{"formula": "Zr_Sn-doped Zn2SnO4 (P4122) at 12.5% site fraction, 1.5×10²¹ Zr/cm³", "case": "periodic array of neutral dopants, at the undoped r2SCAN lattice, no spin-orbit coupling", "xc": "TASK on r2SCAN geometries", "remark": "the same calculation in HSE06 missed its lab check", "computed doping-induced band gap change between the host-like band edges [eV]": 0.189}
{"formula": "N dangling bond (backed by two Si and one Ga) near the interface of Si3N4 on the polar faces of Al0.25Ga0.75N", "case": "1.4 Å into the amorphous Si3N4 from interface 1, the metal face, (0001), of Al0.25Ga0.75N against Si3N4", "xc": "HISS", "remark": "one site in one model; shallow levels aren't counted; the carrier is trapped on other atoms nearby", "energetically favoured charge state with E_F at the top of the Al0.25Ga0.75N valence band [e]": 1, "q (E_F at Al0.25Ga0.75N CBM) [e]": -1}
{"formula": "Ge/Hf(0001) (single adatom)", "xc": "transition-state theory on r2SCAN+rVV10 with PBEsol's prefactor", "remark": "this method missed its lab check on barriers; the slab's magnetism may be an artefact", "Γ_hop per path in the easiest direction at 25 °C [s⁻¹]": 9.4e+06, "Γ_hop per path in the easiest direction at 100 °C [s⁻¹]": 1.2e+08, "Γ_hop per path in the easiest direction at 250 °C [s⁻¹]": 2e+09, "Γ_hop per path in the easiest direction at 400 °C [s⁻¹]": 9.8e+09}
{"formula": "initially bare 4H-SiC(11-20) after adsorption of 7.5 I per nm²", "case": "removal of one surface atom as CI4(g), 1.07 nm² cell", "xc": "r2SCAN+rVV10", "remark": "not checked against measurements; an upper bound", "removal energy at the easiest site found, with any ligands taken from the surface [eV]": 5.52}
{"formula": "glassy MgSiO3", "case": "one H2O molecule", "xc": "transition-state theory on PBE0-D3(BJ) on r2SCAN+rVV10 geometries", "remark": "not checked against measurements; a learned potential made the glass; may hold only below about 10^-10 Pa; for the intact gas, which may also react with the glass; uncertain by an order of magnitude or more; a real film may be far more permeable; in some cells a lower path may be missing, or one of the path's saddles is unconfirmed, so the barrier may be too low, or the gas reacts beyond the saddle, or the top is approximate, as no saddle converged", "log₁₀[P/(mol m⁻¹ s⁻¹ Pa⁻¹)] for the dilute gas at 25 °C, 5-cell median": -38.8}
{"formula": "zircon-type ZrSiO4", "case": "F(O), net spin 1 μB at charge 0 and 0 μB at charge -1, in a metastable form at charge 0", "xc": "DFT-r2SCAN", "remark": "one charge is never the lowest (negative U); this method missed its lab check", "trap level E_t − E_v (0/-1) [eV]": 3.90, "trap depth E_c − E_t (0/-1) [eV]": 1.33}
{"formula": "amorphous InGaZnO4 cooled from the melt at 3 K/ps", "case": "O atom (bonded to 4 In; 3.57 Å from the defect) at an O vacancy holding two H (charge 0; as two H on metals; the missing O was bonded to 2 In and 2 Zn; nearest metals In at 2.0 Å, Zn at 2.0 Å, Zn at 2.2 Å, In at 2.7 Å and Ga at 3.3 Å)", "xc": "DFT-r2SCAN", "remark": "not checked against measurements; a learned potential made the glass; with the core hole its sign may differ", "O 1s XPS binding energy shift (initial-state approximation) referenced to the mean of all O sites in the defect-free film [eV]": 0.18, "initial-state chemical shift of the O 1s XPS binding energy from the same atom's defect-free value [eV]": -0.23}
{"formula": "molybdenum-doped α-Ga2O3 (R-3c), 3.12% Ga-site substitution, 1.3×10²¹ cm⁻³", "case": "periodic array of neutral dopants, at the undoped r2SCAN lattice, no spin-orbit coupling", "xc": "TASK on r2SCAN geometries", "remark": "not checked against measurements", "electron–dopant coupling strength (RMS matrix element × cell volume, Δk = 0.70 Å⁻¹, 1.31 eV from the CB edge) [eV Å³]": 49}
{"formula": "α-alumina", "case": "La(Al)–La(Al) pair, charge 0", "xc": "DFT-r2SCAN", "atoms-in-molecules (AIM) charge of one oxygen atom 1.4 Å from the defect's center [e]": -1.51, "atoms-in-molecules (AIM) charge of one oxygen atom 1.8 Å from the defect's center [e]": -1.59, "atoms-in-molecules (AIM) charge of one oxygen atom 2.2 Å from the defect's center [e]": -1.62, "atoms-in-molecules (AIM) charge of one oxygen atom 2.4 Å from the defect's center [e]": -1.66, "atoms-in-molecules (AIM) charge of one oxygen atom 2.8 Å from the defect's center [e]": -1.58, "atoms-in-molecules (AIM) charge of one oxygen atom 2.9 Å from the defect's center [e]": -1.58}
{"formula": "InAl3P4", "sg": "P-43m", "case": "Fe on Al's site, an ordered alloy", "xc": "r2SCAN with HSE06 band edges", "remark": "this method missed its lab check on levels", "zero-phonon line for hole capture in charge state -1 [eV]": 1.33, "Franck–Condon shift for hole capture at charge -1 [eV]": 0.10, "emission FWHM at 300 K for hole capture in charge state -1 [eV]": 0.17}
{"formula": "(110) surface of germanium with one H atop every top-layer Ge atom", "case": "etch step (*Ge)(*GeH)2GeF + F(g) → (*GeH)2GeF2 + *Ge• (F• breaking the Ge-Ge back bond), 1.36 nm² cell", "xc": "r2SCAN+rVV10", "remark": "not checked against measurements", "ΔE_rxn (separated reactants → product) [eV]": -3.06}
{"formula": "interstitial O at the Σ3 (112)[1-10] symmetric tilt grain boundary in L12 Al3Sc", "case": "one solute atom per 1.64 nm²", "xc": "DFT-PBEsol", "remark": "not checked against measurements; the cut leaves faces that lie above the crystal's plain ones", "effect of solute on work of separation, per solute atom, Rice-Wang (positive = cohesion-enhancing, negative = embrittling), without solute rearrangement to other surface sites [eV]": -0.47}